Calculated properties

r2SCAN meta-GGA gives CaTiB₂O₆ (R3̄, no. 148) a formation energy of -3.0 eV per atom.